We ran WC on the (100) surface plane of In4AlPSb4 [Imm2, orthorhombic] (d_slab = 8.9 Å) and found that its electron affinity χ is 3.73 eV. We ran vdW-DF-cx on the (001) surface plane of CaIrGaAl [C2/m, monoclinic] (d_slab = 21.3 Å) (remark: doubtful: it includes the strain energy of another functional's geometry) and found that its E_surf is 1.35 J/m^2. We ran r2SCAN+D3(BJ) on the (11-20) surface plane of HgZn2S2Se [R3m, rhombohedral] (d_slab = 7.9 Å) and found that its ionisation energy is 5.93 eV. We ran DFT-HSE06 on the (100) surface plane of PdAg5 [Cmmm, orthorhombic] (d_slab = 8.1 Å) (remark: doubtful: it includes the strain energy of another functional's geometry) and found that its E_surf is 0.91 J/m^2. We ran DFT-r2SCAN on a S-on-Se substitution (site 2 of 6) in Bi3InSe6 [P2_1/m, monoclinic] (sublattice concentration 1/24) and found that its cell length a is 12.53 Å, its b is 4.158 Å, its c-axis lattice parameter is 12.71 Å, its mean dopant–neighbour distance over the 4 closest atoms is 2.941 Å and its change in average atomic volume is -0.291 %. When Na2PtS2 [Immm] is calculated with r2SCAN+D3(BJ)-ATM, the cell volume per atom is 19.5 Å^3/atom. When the (010) surface plane of Zr3S [Cmcm, orthorhombic] (d_slab = 5.0 Å) is calculated with mBEEF, the density of states within about 0.2 eV of the Fermi energy is 1.168 states/eV per atom. When the (010) surface plane of MgHg2SeTe2 [Cm, monoclinic] (d_slab = 9.0 Å) is calculated with HISS+SOC, the calculated minimum vertical band gap is 2.047 eV. When LuTeH [P-6m2, hexagonal] is calculated with SCAN+rVV10, the orientationally averaged effective hole mass (harmonic average) is 0.182 m0. When a neutral interstitial Li atom in cotunnite-type MnF2 (supercell of 24 atoms) is calculated with RS-DDH (remark: not the ground state), the calculated largest energy gap near the Fermi level is 3.117 eV, the calculated energy gap between occupied and unoccupied states is 1.564 eV, the net spin magnetisation per cell is 39 μ_B and the largest local spin magnetic moment μ_spin is 4.537 μ_B. Experimentally, undoped MnF2 (rutile, P42/mnm) has a band gap of 9.0 eV. When the (111) surface plane of Na [Im-3m, cubic] (d_slab = 19.3 Å) is calculated with DFT-r2SCAN, the average nearest-neighbor distance is 3.583 Å, the geometric slab thickness excluding atomic radii is 18.07 Å and the minimum distance between any two atoms is 3.561 Å. We ran DFT-HSE06 on the (100) surface of PuOCl [P4/nmm] (3.9 Å film) (remark: doubtful: it includes the strain energy of another functional's geometry) and found that its E_surf is 0.28 J/m^2.